YPdGa2 in Cmcm by r²SCAN -> net moment 0.00 μB/atom
Na2BaMgBi2 in Pmc21 by r2SCAN+rVV10 -> net moment 0.00 μB/atom
Ba₈PbP₄ in I4̄ by r²SCAN -> net moment 0.15 μB/atom
C15 Laves phase BaPd₂ by r²SCAN -> net moment 0.00 μB/atom